DFT results

rev-vdW-DF2 run on bare W(110), ordered monolayer of the carboxylic acid C7H6O2 (R-COOH → RCOO* + ½ H2, R = phenyl), 3.54 molecules per nm², 1 per cell (remark: this kind of calculation missed its lab check; a carboxylate has bent over, and binds through its carbon too) finished: monolayer thickness (from the uncoated surface's top atom to the molecules', not counting H) = 5.5 Å
DFT (r2SCAN) run on amorphous 5:1:3 indium-gallium-zinc oxide, In atom (bonded to 5 O; 3.59 Å from the defect) at an O vacancy holding two H (charge +2; as one H on metal and a hydroxyl; the missing O was bonded to 3 In and 1 Zn; nearest metals In at 2.1 Å, In at 2.1 Å, In at 2.6 Å, Zn at 2.7 Å and In at 3.6 Å) (remark: such values missed their lab check, which had only other elements; a learned potential made the glass; includes a lasting rearrangement of the glass) finished: quadrupole coupling C_Q of ¹¹⁵In = -165 MHz, field-gradient asymmetry η = 0.27
RPBE ΔSCF on r²SCAN+rVV10 geometries run on bare Rh(111), C atom (bonded to 2 C and 2 Co) of intact adsorbed dicobalt hexacarbonyl tert-butylacetylene, coverage 1.01 per nm² (remark: its lab check passed, but had no case like this; at best metastable, as a reacted form is lower) finished: core-level C 1s binding energy (from the Fermi level, calibrated to one measured line) = 283.73 eV
HSE06 on r²SCAN geometries run on amorphous InGaZnO4 (cooled at 3 K/ps), O atom (bonded to 1 In, 1 Ga and 1 Zn; 2.03 Å from the defect) at interstitial H (charge +1; as a hydroxyl; nearest metals Zn at 2.4 Å, Zn at 2.5 Å, In at 2.7 Å, Ga at 2.7 Å and Zn at 2.8 Å) (remark: such values missed their lab check; a learned potential made the glass; includes a lasting rearrangement of the glass) finished: quadrupole coupling C_Q of ¹⁷O = 5.46 MHz
DFT (r2SCAN) run on N on O's site in amorphous In-Ga-Zn oxide (In:Ga:Zn = 3:1:2), at an O site originally bonded to In at 2.03 Å, In at 2.05 Å, In at 2.08 Å (remark: a learned potential made the glass; not checked against measurements, and a related check on crystals missed; a single hole may be bound too weakly; one site in one model; in a larger cell the conduction band may take its electrons; the holes would rather be in the valence band) finished: effective correlation energy U = 1.60 eV
PBEsol + Boltzmann transport with a constant relaxation time run on Al2BaSi2 (space group Cmcm, No. 63), r2SCAN-optimized geometry with lattice parameters a < c < b (remark: the same calculation in r2SCAN missed its lab check on Hall coefficients for a constant mean free path) finished: ordinary weak-field Hall coefficient at 295 K (negative if electron-like) (field along a) = 4.56 ×10⁻¹⁰ m³/C, ordinary weak-field Hall coefficient at 295 K (negative if electron-like) (field along b) = -18.2 ×10⁻¹⁰ m³/C, ordinary weak-field Hall coefficient at 295 K (negative if electron-like) (field along c) = -2.81 ×10⁻¹⁰ m³/C, ordinary weak-field Hall coefficient at 295 K (negative if electron-like) (averaged over directions) = -5.48 ×10⁻¹⁰ m³/C
HSE06 (partly with r²SCAN force constants) + T-matrix and Boltzmann transport run on zinc-blende AlAs (space group F-43m), O on As's site, charge +1, O relaxed off the site, no free-carrier scattering, 1e20 defects/cm³ (remark: the same calculation in r2SCAN missed its lab check on dopants that give free carriers; the defect's scattering is probably a little low) finished: reduction of the lattice thermal conductivity at 300 K = 68 %, added thermal resistivity at 300 K = 21 m K/kW
ωB97M-V/SMD//B3LYP-D4 run on TS2 (TaO(OH)2-OTaO(OH)2 + HF, Ta–O cleavage, Ta2O5 cluster model, aq.), 3 further explicit waters, etchant at 1 mol/L, a path on which the metal first binds the new group; at this point: 2 H transfers finished: Ta-O Wiberg bond order (bond to the leaving group) = 0.67, intrinsic atomic orbital charge on the central Ta = 2.03 e, intrinsic atomic orbital charge on the leaving O = -0.85 e
r²SCAN+rVV10 run on one Pt adatom on free-standing graphene with a H-saturated four-atom hole (one C and its three neighbours removed), one H per each of 6 edge atoms, at the saddle point for penetration through the sheet (remark: an electronic state is unsure) finished: distance from the sheet's mid-plane = 0.60 Å, Bader charge of Pt = 0.17 e, Hirshfeld moment of Pt = 0.00 μB, net spin moment = 0 μB, shortest Pt-C distance = 2.07 Å, deformation energy of the sheet = 1.57 eV
rev-vdW-DF2//r²SCAN+rVV10 run on H/O/TiN(111) with a full O layer on the next-layer N sites and an H:O ratio of 1:3, H sitting on O, reaction OH* + aniline → NHPh* + H2O, surface cell area 0.93 nm² (remark: r2SCAN+rVV10 missed its lab check on barriers) finished: activation barrier (from the adsorbed state) = 3.34 eV, transition-state energy (relative to the separated reactants) = 2.48 eV
DFT (r2SCAN) run on Si on a Ni site at the Σ5 (310)[001] symmetric tilt grain boundary of CaF2-type NiSi2, one antisite atom per 0.92 nm², at an Ni site 3.0 Å from the boundary plane (remark: not checked against measurements) finished: segregation energy from a substitutional site in bulk NiSi2 (negative if bound) = 0.25 eV
ωB97X-D3(BJ) run on gaseous GaHBr2, name: dibromohydridogallium finished: harmonic wavenumber (mode 1 of 6 in ascending order) = 94 cm-1, harmonic wavenumber (mode 2 of 6 in ascending order) = 298 cm-1, harmonic wavenumber (mode 3 of 6 in ascending order) = 350 cm-1, harmonic wavenumber (mode 4 of 6 in ascending order) = 440 cm-1, harmonic wavenumber (mode 5 of 6 in ascending order) = 610 cm-1, harmonic wavenumber (mode 6 of 6 in ascending order) = 2086 cm-1
r²SCAN-D4//ωB97X-D3(BJ) run on gaseous GaO2, name: gallium dioxide (remark: not checked against measurements) finished: vertical ionization energy = 10.71 eV, vertical electron affinity = 3.59 eV, anion vertical detachment energy = 3.64 eV
harmonic transition-state theory on RPBE//rev-vdW-DF2 run on the reaction CHNH2* → CHNH* + H* on Co/Si-terminated CoSi(100) finished: log10 of the forward rate constant in s⁻¹ (200 °C) = 2.8, log10 of the forward rate constant in s⁻¹ (300 °C) = 4.6, log10 of the forward rate constant in s⁻¹ (400 °C) = 5.9, log10 of the backward rate constant in s⁻¹ (300 °C, per site at unit coverages) = 4.8
hybrid DFT (HSE06) run on zinc-blende GeSi, Pd substituting for Ge (remark: less sure for a partly filled d or f shell; a charge may not be stable) finished: transition level above valence band (-1/-2) = 1.00 eV, transition level below conduction band (-1/-2) = 0.09 eV
rev-vdW-DF2//r²SCAN+rVV10 run on SiF2 on hydroxylated anatase TiO2(001) with 4.7 terminal OH per nm², undissociated, 0.78 molecules/nm² (remark: not checked against measurements; the gap nearly closes, so it's sensitive to the cell and method; the real surface's reconstruction is left out; a bond of the surface opens) finished: adsorption energy (negative if bound) = -2.23 eV
HSE06 on r²SCAN geometries run on SiC (space group P6_3mc, No. 186), S substituting for C at the 30° C-core basal Shockley partial, 4H polytype, Burgers vector 1/3⟨1-100⟩, line along ⟨11-20⟩, glide plane (0001), core structure: glide set, with its core atoms paired along the line, one defect per 12.3 Å of line (remark: the same calculation in r2SCAN missed its lab check in Si) finished: binding energy to the dislocation (positive if they attract, Fermi level 0.46 eV above the valence band) = 0.70 eV, binding energy to the dislocation (positive if they attract, Fermi level 2.39 eV above the valence band) = 3.47 eV
DFT (r2SCAN) run on amorphous 3:1:1 indium-gallium-zinc oxide, In atom (neighbours O at 2.06, 2.13, 2.14, 2.16 and 2.31 Å; nearest metal Zn at 3.05 Å; 4.32 Å from the defect) at an O vacancy (charge +1; the missing O was bonded to 2 In and 2 Zn; nearest metals Zn at 1.7 Å, In at 2.1 Å, Zn at 2.3 Å, In at 2.4 Å and In at 3.8 Å) (remark: a learned potential made the glass; it may ionize in a larger cell; this form is never the stable one in HSE06) finished: net s spin on the atom (in its PAW sphere) = 0.004 electrons, net p spin on the atom (in its PAW sphere) = 0.002 electrons, net d spin on the atom (in its PAW sphere) = 0.001 electrons
ωB97M-V/SMD//B3LYP-D4 with no outer waters run on aqueous [HfCl(OH)4(H2O)]⁻, octahedral, singlet finished: intrinsic atomic orbital charge on Hf = 1.59 e, intrinsic atomic orbital charge on the Cl ligand = -0.66 e, mean intrinsic atomic orbital charge per hydroxide ligand = -0.53 e, intrinsic atomic orbital charge on the water ligand = 0.16 e, intrinsic atomic orbital charge on the most positive H = 0.433 e
r²SCAN+rVV10 run on metal-ferroelectric-metal stack of (001)-oriented P4mm PbZr0.5Ti0.5O3 and Al(001) electrodes at zero bias, 17 cation planes thick, ending in (Zr,Ti)O2, ordered alloy, fcc Al strained to fit the film, abrupt single-domain model, planes counted from the interface that the polarization points away from (remark: not checked against measurements) finished: mean cation Bader charge in cation plane 1 = 2.35 e, mean cation Bader charge in cation plane 2 = 1.39 e, mean cation Bader charge in cation plane 3 = 2.44 e, mean cation Bader charge in cation plane 4 = 1.39 e, mean cation Bader charge in cation plane 5 = 2.45 e, mean cation Bader charge in cation plane 6 = 1.39 e
optB88-vdW//r²SCAN+rVV10 run on bare Mo(110), reaction TaCl5 → TaCl4* + Cl* at a full inhibitor layer of butanethiol (bound by BuSH → C4H9S* + ½ H2; 5.9 per nm²), 1.54 nm² cell (remark: not checked against measurements; its electronic state is in doubt; the inhibitors move aside, over an unknown barrier; the top may be a constrained point on the way into the layer) finished: transition-state energy (relative to the separated reactants) = 2.51 eV
HSE06 on r²SCAN+rVV10 geometries run on free-standing (011) slab of polar orthorhombic (Pca21) ZrO2 with 4 cation layers, polar axis along c, 3 H2O adsorbed on each surface and 1 H⁺ transferred from the positive to the negative surface per 38 Å² cell (remark: not checked against measurements) finished: surface energy (mean of both faces, relative to the crystal and free H2O at 0 K) = -0.08 J/m², energy relative to the bulk monoclinic (P21/c) phase and free H2O at 0 K = 12.9 meV per cation, energy of the crystal that it was cut from relative to the bulk monoclinic (P21/c) phase = 62.7 meV per cation
optB88-vdW//r²SCAN+rVV10 run on w-CoO(0001) with a bridging OH density of 5.7 × 10¹⁴ cm⁻² (Co native oxide model), bis(ethylcyclopentadienyl)ruthenium adsorbed on a full inhibitor layer of acetic acid (bound by AcOH + OH* → C2H3O2* + H2O; 5.7 per nm²), less one molecule per cell,, surface cell area 1.40 nm² (remark: not checked against measurements; this method nearly closes the oxide's gap) finished: molecular adsorption energy (negative if bound) = -1.00 eV
r²SCAN+rVV10 run on α-cristobalite SiO2(101) with 4.9 single silanols per nm², etch step (*O)3Si(OH) + H2O(g) + NH3(g) → (*O)2Si(OH)2 + *OH + NH3(g) (H2O breaking the Si-O back bond, with NH3 as the proton's relay), 1.63 nm² cell finished: change in the cell's outward dipole (after the step, with any gaseous product gone, from the surface before the step) = -0.09 e Å